HSE06-D3(BJ)//r2SCAN+rVV10 predicts that the reaction Si-H* + Hf(NEt2)4 → Si-Hf(NEt2)3* + HNEt2 (ligand exchange on a hydrogen-ended surface) on H-saturated Si(100)-(2×1) dimer surface, one H per dimer atom (1.18 nm² slab cell) (remark: not checked against measurements) has a precursor-state adsorption energy before reaction (negative = bound) of -1.12 eV, an E(separated products) − E(separated reactants) of -0.50 eV, a ΔE_rxn from the separated reactants to the separated products, at the most favourable site found of -0.62 eV, a pre-desorption reaction energy, from separated reactants to adsorbed products of -0.80 eV and a ΔE_des of the gaseous product of 0.30 eV.

RPBE//r2SCAN+rVV10 predicts that the reaction H2O(g) → OH* + H* (dissociative adsorption; OH goes to the Si atom and H to the Ge atom) at the two atoms of one dimer (bare Si and bare Ge) on otherwise H-terminated Si(001)-(2×1) (2.36 nm² slab cell) (remark: not checked against measurements) has a precursor-state adsorption energy before reaction (negative = bound) of -0.34 eV and a reaction energy relative to the separated reactants of -1.77 eV.

ωB97M-V//r2SCAN+rVV10 predicts that the reaction O-Hf(NEtMe)3* + H2O → O-Hf(NEtMe)2(OH)* + HNEtMe (co-reactant's ligand exchange; following O-H* + Hf(NEtMe)4 → O-Hf(NEtMe)3* + HNEtMe; the grafted Hf is bonded to one O and one OH of the surface) on hydroxylated α-cristobalite SiO2(101) with 4.9 single silanols per nm² (1.63 nm² slab cell) (remark: not checked against measurements) has a precursor-state adsorption energy before reaction (negative = bound) of -0.63 eV and an E(separated products) − E(separated reactants) of -0.58 eV.

RPBE//r2SCAN+rVV10 predicts that the reaction O-H* + SiMe3(NMe2) → O-SiMe3* + HNMe2 (first ligand exchange) on amorphous HfO2 with 6.7 OH/nm² (1.19 nm² slab cell) (remark: not checked against measurements; one patch of a glass that a learned potential made) has a precursor-state adsorption energy before reaction (negative = bound) of 0.28 eV, an E(separated products) − E(separated reactants) of -0.37 eV, a ΔE_rxn from the separated reactants to the separated products, at the most favourable site found of -0.56 eV, a pre-desorption reaction energy, from separated reactants to adsorbed products of 0.07 eV and a ΔE_des of the gaseous product of -0.44 eV.

rev-vdW-DF2//r2SCAN+rVV10 gives the reaction N-H* + SiH2(NHtBu)2 → N-SiH(NHtBu)2* + H2 (first ligand exchange) on (0001) surface of β-Si3N4 covered with NH2 (6.0 nm⁻²) and NH (6.0 nm⁻²) (periodic cell with a 1.50 nm² cross section) (remark: not checked against measurements) an energy of adsorption of the unreacted species (exothermic taken as negative) of -0.56 eV, a net energy change from isolated reactants to isolated products of -1.02 eV, a pre-desorption reaction energy E_rxn (vs. separated reactants) of -1.09 eV and an energy required to desorb the gaseous product of 0.08 eV.